DFT results

Task: estimate the r2SCAN+rVV10 result for the reaction Si-O + H2O → Si-OH + H-O of one molecule with one Si-O bond in amorphous SiO2 (densified) (before reaction, molecule next to a 1.61 Å scissile bond chosen as representative, where the attacked silicon has 4 O ligands and the leaving oxygen binds 2 Si at 143° to the bond) (remark: the glass is a bond-switching model; other bonds change too).
Answer: Si···O separation of the attacked centre and the leaving atom 1.62 Å, Si···O separation of the attacked centre and the guest molecule's O 2.90 Å, separation between the incoming molecule's O and the transferred H 0.98 Å and distance of the transferred hydrogen atom from the leaving oxygen atom 2.46 Å

Q: What does r2SCAN+rVV10 give for the reaction Si-O + HCl → Si-Cl + H-O of one molecule with one Si-O bond in amorphous Si36F8O68 representing fluorosilicate glass (SiOF) with 7 at.% F (in the reaction product, for a 1.6 Å bond chosen as representative, where the Si under attack was bound to 3 O and 1 F and the departing O to 2 Si at 136° to the bond) (remark: the glass is a bond-switching model)?
A: The Si···O separation of the attacked centre and the leaving atom is 2.79 Å, the Si···Cl separation of the attacked centre and the guest molecule's Cl is 2.00 Å, the separation between the incoming molecule's Cl and the transferred H is 3.17 Å and the distance of the transferred hydrogen atom from the leaving oxygen atom is 0.97 Å.